optPBE-vdW predicts that Ti2V2Ir (I4/mmm, #139) has a calculated band gap of 0.0 eV.
HSE06 hybrid DFT predicts that Cd3Hg2Se2S3 (Imm2) has a calculated band gap of 1.1 eV.
HISS gives a CoCu6Al(11-20) slab (R-3m, #166) (6.0 Å film) a calculated band gap of 0.0 eV.
HSE06 hybrid DFT predicts that a Hf2NiC(001) slab (Cmcm, #63) (8.4 Å film) has a calculated band gap of 0.0 eV.
r2SCAN+D4 predicts that a BaSiF6(110) slab (Fm-3m, #225) (12.1 Å film) has a calculated band gap of 6.1 eV.
HSE06 hybrid DFT gives a Ge2SbTe4(110) slab (C2/m, #12) (3.9 Å film) a calculated band gap of 0.0 eV.
TM gives an atomically thin sheet of AlIn2Se3 (P1, #1) (1 layer) a calculated band gap of 2.2 eV.
HISS predicts that ordered CaMg5Al0.5InGa0.5 (C2, #5) has a calculated band gap of 0.0 eV.